Calculated properties

gaseous TePh2 (name: diphenyltellurium) was studied in binary-encounter-Bethe (BEB) theory on G0W0 levels//ωB97X-D3(BJ) (remark: not checked against measurements), where its electron-impact ionization rate coefficient (Maxwellian electrons, kT = 2 eV) equals 2e-15 m³/s, its electron-impact ionization rate coefficient (Maxwellian electrons, kT = 3 eV) equals 1.2e-14 m³/s, its electron-impact ionization rate coefficient (Maxwellian electrons, kT = 5 eV) equals 6.1e-14 m³/s and its electron-impact ionization rate coefficient (Maxwellian electrons, kT = 10 eV) equals 2.7e-13 m³/s.
Within binary-encounter-Bethe (BEB) theory on G0W0 levels//ωB97X-D3(BJ), gaseous Sn(OH)4 (name: tetrahydroxotin) (remark: not checked against measurements) is found to have an electron-impact ionization rate coefficient (Maxwellian electrons, kT = 2 eV) of 1.2e-16 m³/s, an electron-impact ionization rate coefficient (Maxwellian electrons, kT = 3 eV) of 1.3e-15 m³/s, an electron-impact ionization rate coefficient (Maxwellian electrons, kT = 5 eV) of 1.1e-14 m³/s and an electron-impact ionization rate coefficient (Maxwellian electrons, kT = 10 eV) of 6.5e-14 m³/s.
Within binary-encounter-Bethe (BEB) theory on G0W0 levels//ωB97X-D3(BJ), gaseous Mn(CO) (name: carbonylmanganese) (remark: not checked against measurements) is found to have an electron-impact ionization rate coefficient (Maxwellian electrons, kT = 2 eV) of 1.1e-15 m³/s, an electron-impact ionization rate coefficient (Maxwellian electrons, kT = 3 eV) of 5.2e-15 m³/s, an electron-impact ionization rate coefficient (Maxwellian electrons, kT = 5 eV) of 2e-14 m³/s and an electron-impact ionization rate coefficient (Maxwellian electrons, kT = 10 eV) of 7.2e-14 m³/s.
gaseous Ir(SiH3)(CO)3 (name: tricarbonyl(silyl)iridium) was studied in binary-encounter-Bethe (BEB) theory on G0W0 levels//ωB97X-D3(BJ) (remark: not checked against measurements), where its electron-impact ionization rate coefficient (Maxwellian electrons, kT = 2 eV) equals 7.3e-16 m³/s, its electron-impact ionization rate coefficient (Maxwellian electrons, kT = 3 eV) equals 5.1e-15 m³/s, its electron-impact ionization rate coefficient (Maxwellian electrons, kT = 5 eV) equals 3e-14 m³/s and its electron-impact ionization rate coefficient (Maxwellian electrons, kT = 10 eV) equals 1.4e-13 m³/s.
Within binary-encounter-Bethe (BEB) theory on G0W0 levels//ωB97X-D3(BJ), gaseous InH(NH2)2 (name: diamidohydridoindium) (remark: not checked against measurements) is found to have an electron-impact ionization rate coefficient (Maxwellian electrons, kT = 2 eV) of 4e-16 m³/s, an electron-impact ionization rate coefficient (Maxwellian electrons, kT = 3 eV) of 2.8e-15 m³/s, an electron-impact ionization rate coefficient (Maxwellian electrons, kT = 5 eV) of 1.6e-14 m³/s and an electron-impact ionization rate coefficient (Maxwellian electrons, kT = 10 eV) of 7.7e-14 m³/s.
Within binary-encounter-Bethe (BEB) theory on G0W0 levels//ωB97X-D3(BJ), gaseous [InCl3]2 (name: indium trichloride dimer) (remark: not checked against measurements) is found to have an electron-impact ionization rate coefficient (Maxwellian electrons, kT = 2 eV) of 3.9e-16 m³/s, an electron-impact ionization rate coefficient (Maxwellian electrons, kT = 3 eV) of 4.1e-15 m³/s, an electron-impact ionization rate coefficient (Maxwellian electrons, kT = 5 eV) of 3.1e-14 m³/s and an electron-impact ionization rate coefficient (Maxwellian electrons, kT = 10 eV) of 1.8e-13 m³/s.
Within binary-encounter-Bethe (BEB) theory on G0W0 levels//ωB97X-D3(BJ), gaseous Ge(OH)(OtBu) (name: (tert-butoxo)(hydroxo)germanium) (remark: not checked against measurements) is found to have an electron-impact ionization rate coefficient (Maxwellian electrons, kT = 2 eV) of 3.5e-16 m³/s, an electron-impact ionization rate coefficient (Maxwellian electrons, kT = 3 eV) of 3.1e-15 m³/s, an electron-impact ionization rate coefficient (Maxwellian electrons, kT = 5 eV) of 2.2e-14 m³/s and an electron-impact ionization rate coefficient (Maxwellian electrons, kT = 10 eV) of 1.2e-13 m³/s.
Within binary-encounter-Bethe (BEB) theory on G0W0 levels//ωB97X-D3(BJ), gaseous InOBr (name: bromooxoindium) (remark: not checked against measurements) is found to have an electron-impact ionization rate coefficient (Maxwellian electrons, kT = 2 eV) of 3.2e-16 m³/s, an electron-impact ionization rate coefficient (Maxwellian electrons, kT = 3 eV) of 2.5e-15 m³/s, an electron-impact ionization rate coefficient (Maxwellian electrons, kT = 5 eV) of 1.5e-14 m³/s and an electron-impact ionization rate coefficient (Maxwellian electrons, kT = 10 eV) of 7.5e-14 m³/s.
gaseous PtBr4 (name: platinum tetrabromide) was studied in binary-encounter-Bethe (BEB) theory on G0W0 levels//ωB97X-D3(BJ) (remark: not checked against measurements; a ground state's spin is unsure), where its electron-impact ionization rate coefficient (Maxwellian electrons, kT = 2 eV) equals 8.4e-16 m³/s, its electron-impact ionization rate coefficient (Maxwellian electrons, kT = 3 eV) equals 6.7e-15 m³/s, its electron-impact ionization rate coefficient (Maxwellian electrons, kT = 5 eV) equals 4.1e-14 m³/s and its electron-impact ionization rate coefficient (Maxwellian electrons, kT = 10 eV) equals 1.9e-13 m³/s.
gaseous Ta(NEt2)2 (name: bis(diethylamido)tantalum) was studied in binary-encounter-Bethe (BEB) theory on G0W0 levels//ωB97X-D3(BJ) (remark: not checked against measurements), where its electron-impact ionization rate coefficient (Maxwellian electrons, kT = 2 eV) equals 4.7e-15 m³/s, its electron-impact ionization rate coefficient (Maxwellian electrons, kT = 3 eV) equals 1.9e-14 m³/s, its electron-impact ionization rate coefficient (Maxwellian electrons, kT = 5 eV) equals 7.9e-14 m³/s and its electron-impact ionization rate coefficient (Maxwellian electrons, kT = 10 eV) equals 3.1e-13 m³/s.
gaseous Se(SiMe3)Cl (name: chloro(trimethylsilyl)selenium) was studied in binary-encounter-Bethe (BEB) theory on G0W0 levels//ωB97X-D3(BJ) (remark: not checked against measurements), where its electron-impact ionization rate coefficient (Maxwellian electrons, kT = 2 eV) equals 6.9e-16 m³/s, its electron-impact ionization rate coefficient (Maxwellian electrons, kT = 3 eV) equals 5.2e-15 m³/s, its electron-impact ionization rate coefficient (Maxwellian electrons, kT = 5 eV) equals 3.2e-14 m³/s and its electron-impact ionization rate coefficient (Maxwellian electrons, kT = 10 eV) equals 1.6e-13 m³/s.
gaseous SnMe3(OCH2CF3) (name: trimethyl(2,2,2-trifluoroethoxo)tin) was studied in binary-encounter-Bethe (BEB) theory on G0W0 levels//ωB97X-D3(BJ) (remark: not checked against measurements), where its electron-impact ionization rate coefficient (Maxwellian electrons, kT = 2 eV) equals 3.3e-16 m³/s, its electron-impact ionization rate coefficient (Maxwellian electrons, kT = 3 eV) equals 3.1e-15 m³/s, its electron-impact ionization rate coefficient (Maxwellian electrons, kT = 5 eV) equals 2.3e-14 m³/s and its electron-impact ionization rate coefficient (Maxwellian electrons, kT = 10 eV) equals 1.3e-13 m³/s.
Within binary-encounter-Bethe (BEB) theory on G0W0 levels//ωB97X-D3(BJ), gaseous PH(SiH3) (name: hydrido(silyl)phosphorus) (remark: not checked against measurements) is found to have an electron-impact ionization rate coefficient (Maxwellian electrons, kT = 2 eV) of 3.2e-16 m³/s, an electron-impact ionization rate coefficient (Maxwellian electrons, kT = 3 eV) of 2.5e-15 m³/s, an electron-impact ionization rate coefficient (Maxwellian electrons, kT = 5 eV) of 1.6e-14 m³/s and an electron-impact ionization rate coefficient (Maxwellian electrons, kT = 10 eV) of 7.5e-14 m³/s.
gaseous Ru(EtCp)2 (name: bis(ethylcyclopentadienyl)ruthenium) was studied in binary-encounter-Bethe (BEB) theory on G0W0 levels//ωB97X-D3(BJ) (remark: not checked against measurements), where its electron-impact ionization rate coefficient (Maxwellian electrons, kT = 2 eV) equals 2.7e-15 m³/s, its electron-impact ionization rate coefficient (Maxwellian electrons, kT = 3 eV) equals 1.5e-14 m³/s, its electron-impact ionization rate coefficient (Maxwellian electrons, kT = 5 eV) equals 7.8e-14 m³/s and its electron-impact ionization rate coefficient (Maxwellian electrons, kT = 10 eV) equals 3.4e-13 m³/s.
Within binary-encounter-Bethe (BEB) theory on G0W0 levels//ωB97X-D3(BJ), gaseous Ge(OMe)2 (name: dimethoxogermanium) (remark: not checked against measurements) is found to have an electron-impact ionization rate coefficient (Maxwellian electrons, kT = 2 eV) of 3e-16 m³/s, an electron-impact ionization rate coefficient (Maxwellian electrons, kT = 3 eV) of 2.5e-15 m³/s, an electron-impact ionization rate coefficient (Maxwellian electrons, kT = 5 eV) of 1.7e-14 m³/s and an electron-impact ionization rate coefficient (Maxwellian electrons, kT = 10 eV) of 8.8e-14 m³/s.
gaseous PHBr2 (name: dibromophosphine) was studied in binary-encounter-Bethe (BEB) theory on G0W0 levels//ωB97X-D3(BJ) (remark: not checked against measurements), where its electron-impact ionization rate coefficient (Maxwellian electrons, kT = 2 eV) equals 4.2e-16 m³/s, its electron-impact ionization rate coefficient (Maxwellian electrons, kT = 3 eV) equals 3.5e-15 m³/s, its electron-impact ionization rate coefficient (Maxwellian electrons, kT = 5 eV) equals 2.2e-14 m³/s and its electron-impact ionization rate coefficient (Maxwellian electrons, kT = 10 eV) equals 1e-13 m³/s.
Within binary-encounter-Bethe (BEB) theory on G0W0 levels//ωB97X-D3(BJ), gaseous Mo(CF3)Cl5 (name: pentachloro(trifluoromethyl)molybdenum) (remark: not checked against measurements) is found to have an electron-impact ionization rate coefficient (Maxwellian electrons, kT = 2 eV) of 4.3e-16 m³/s, an electron-impact ionization rate coefficient (Maxwellian electrons, kT = 3 eV) of 4.2e-15 m³/s, an electron-impact ionization rate coefficient (Maxwellian electrons, kT = 5 eV) of 3.1e-14 m³/s and an electron-impact ionization rate coefficient (Maxwellian electrons, kT = 10 eV) of 1.7e-13 m³/s.
Within binary-encounter-Bethe (BEB) theory on Hartree-Fock orbitals with an ωB97M-V threshold, gaseous PO2(OH) (name: hydroxodioxophosphorus) (remark: not checked against measurements) is found to have an electron-impact ionization rate coefficient (Maxwellian electrons, kT = 2 eV) of 2.9e-17 m³/s, an electron-impact ionization rate coefficient (Maxwellian electrons, kT = 3 eV) of 4.1e-16 m³/s and an electron-impact ionization rate coefficient (Maxwellian electrons, kT = 5 eV) of 4.1e-15 m³/s.
Within binary-encounter-Bethe (BEB) theory on Hartree-Fock orbitals with an ωB97M-V threshold, gaseous MeOCH2CH2OMe (name: 1,2-dimethoxyethane) (remark: not checked against measurements) is found to have an electron-impact ionization rate coefficient (Maxwellian electrons, kT = 2 eV) of 1.7e-16 m³/s and an electron-impact ionization rate coefficient (Maxwellian electrons, kT = 3 eV) of 1.7e-15 m³/s.
gaseous CF3I (name: trifluoroiodomethane) was studied in binary-encounter-Bethe (BEB) theory on G0W0 levels//ωB97X-D3(BJ) (remark: not checked against measurements), where its electron-impact ionization rate coefficient (Maxwellian electrons, kT = 2 eV) equals 2.1e-16 m³/s, its electron-impact ionization rate coefficient (Maxwellian electrons, kT = 3 eV) equals 1.7e-15 m³/s, its electron-impact ionization rate coefficient (Maxwellian electrons, kT = 5 eV) equals 1.1e-14 m³/s and its electron-impact ionization rate coefficient (Maxwellian electrons, kT = 10 eV) equals 6.1e-14 m³/s.
Within binary-encounter-Bethe (BEB) theory on G0W0 levels//ωB97X-D3(BJ), gaseous BCl2(NH2) (name: aminodichloroborane) (remark: not checked against measurements) is found to have an electron-impact ionization rate coefficient (Maxwellian electrons, kT = 2 eV) of 1.8e-16 m³/s, an electron-impact ionization rate coefficient (Maxwellian electrons, kT = 3 eV) of 1.8e-15 m³/s, an electron-impact ionization rate coefficient (Maxwellian electrons, kT = 5 eV) of 1.3e-14 m³/s and an electron-impact ionization rate coefficient (Maxwellian electrons, kT = 10 eV) of 7.5e-14 m³/s.
Within binary-encounter-Bethe (BEB) theory on G0W0 levels//ωB97X-D3(BJ), gaseous SnF4(OMe2) (name: (dimethyl ether)tetrafluorotin) (remark: not checked against measurements) is found to have an electron-impact ionization rate coefficient (Maxwellian electrons, kT = 2 eV) of 6.1e-17 m³/s, an electron-impact ionization rate coefficient (Maxwellian electrons, kT = 3 eV) of 9.2e-16 m³/s, an electron-impact ionization rate coefficient (Maxwellian electrons, kT = 5 eV) of 9.6e-15 m³/s and an electron-impact ionization rate coefficient (Maxwellian electrons, kT = 10 eV) of 7.1e-14 m³/s.
gaseous Ni(acac)2 (name: bis(acetylacetonato)nickel) was studied in binary-encounter-Bethe (BEB) theory on G0W0 levels//ωB97X-D3(BJ) (remark: not checked against measurements; a ground state's spin is unsure; spin-contaminated), where its electron-impact ionization rate coefficient (Maxwellian electrons, kT = 2 eV) equals 9.7e-16 m³/s, its electron-impact ionization rate coefficient (Maxwellian electrons, kT = 3 eV) equals 7.1e-15 m³/s, its electron-impact ionization rate coefficient (Maxwellian electrons, kT = 5 eV) equals 4.4e-14 m³/s and its electron-impact ionization rate coefficient (Maxwellian electrons, kT = 10 eV) equals 2.3e-13 m³/s.
Within binary-encounter-Bethe (BEB) theory on G0W0 levels//ωB97X-D3(BJ), gaseous SiCpCl2 (name: dichloro(cyclopentadienyl)silicon) (remark: not checked against measurements) is found to have an electron-impact ionization rate coefficient (Maxwellian electrons, kT = 2 eV) of 6.8e-16 m³/s, an electron-impact ionization rate coefficient (Maxwellian electrons, kT = 3 eV) of 5.1e-15 m³/s, an electron-impact ionization rate coefficient (Maxwellian electrons, kT = 5 eV) of 3.2e-14 m³/s and an electron-impact ionization rate coefficient (Maxwellian electrons, kT = 10 eV) of 1.6e-13 m³/s.